First-principles data

According to r2SCAN meta-GGA, ordered KTa0.5Nb0.5O3 (Cm) (+2% strain along [001], no Poisson relaxation) (remark: doubtful) has a harmonic mean of the directional hole effective masses of 1.676 mₑ.
At the r2SCAN+rVV10 level, O8 S2 Sn1 (C2/m) (remark: doubtful) shows a harmonic mean of the directional hole effective masses of 5.383 mₑ.
According to TASK, Ag2 Hf1 O6 Se1 (Fm-3m) (lattice parameters set to Ag2HfTeO6 values) (remark: doubtful) has a harmonic mean of the directional hole effective masses of 2.847 mₑ.
According to r2SCAN meta-GGA, Al1 N6 Sc2 Y3 (Pmm2) has a harmonic mean of the directional hole effective masses of 0.385 mₑ.